DFT results

At the r²SCAN+D4 level, the (110) face of Au₂BiMg [P4/mmm] (slab thickness = 9.7 Å) (remark: doubtful: it includes the strain energy of another functional's geometry) shows a surface energy of 0.74 J/m².
According to HSEsol, the (110) surface of Zr4WZn3 [P4/mmm] (9.5 Å film) (remark: doubtful: it includes the strain energy of another functional's geometry) has a surface energy of 2.11 J/m².
According to GGA-PBEsol, the (100) face of AgCs₃F₄ [Immm] (slab thickness = 6.0 Å) has a surface energy of 0.35 J/m².
At the LDA level, the (100) face of Pd₃Te₂ [Cmcm] (slab thickness = 7.8 Å) (remark: doubtful: it includes the strain energy of another functional's geometry) shows a surface energy of 0.76 J/m².
At the PET-MAD-S 1.6 (machine-learned potential) level, the (0001) face of BPd₆Y₂ [R3̄m] (slab thickness = 18.5 Å) (remark: doubtful) shows a surface energy of 1.34 J/m².
According to r²SCAN+SOC, the (100) face of Cl₅Cs₂Tl₃ [C2/m] (slab thickness = 20.0 Å) (remark: doubtful: it includes the strain energy of another functional's geometry) has a surface energy of 0.21 J/m².
At the r²SCAN+rVV10 level, the (112̄0) face of AuFePt₂ [R3̄m] (slab thickness = 5.5 Å) (remark: doubtful: it includes the strain energy of another functional's geometry) shows a surface energy of 2.16 J/m².
At the GGA-PBEsol level, the (110) face of Bi₂Mg₂Sr [C2/m] (slab thickness = 9.0 Å) shows a surface energy of 0.46 J/m².